Calculated properties

| compound | system | functional | remark | ⁶⁷Zn quadrupole coupling C_Q (eQV_zz/h) [MHz] |
|---|---|---|---|---|
| amorphous InGaZnO4 | Zn atom (bonded to 4 O; 3.77 Å from the defect) at interstitial H (charge +1; as a hydroxyl; nearest metals Ga at 2.4 Å, In at 2.5 Å, In at 2.7 Å, In at 2.9 Å and In at 3.0 Å) | HSE06 on r2SCAN geometries | such values missed their lab check; a learned potential made the glass; the sign means little, as η is near 1 | -44.7 |